Compound & Symmetry & Functional & Largest atomic moment [μB] & Magnetisation [T] & Lead of parallel spins over the best other order [meV per magnetic atom] \\
\hline
monoclinic FeI₃ & C2/m & r²SCAN+rVV10 & 3.61 & 0.00 & -105.1 \\
rhombohedral HfCoF₆ & R3̄m & r²SCAN+U & 2.67 & 0.00 & -1.2 \\